Simulation summary

SiO2/Si0.75Ge0.25(110) strained to Si, Si dangling bond (backed by three Si, a centre of the Pb family) with added O near the interface, 0.8 Å from interface 2 on the Si0.75Ge0.25 side | HISS (remark: one site in one model; shallow levels aren't counted; a lower structure may be missing; the passivant also bonds to other atoms; the defect moves or rebonds away from this site) | stable charge with the Fermi level at the VBM of Si0.75Ge0.25: 1 e | stable charge with the Fermi level at the CBM of Si0.75Ge0.25: 0.00 e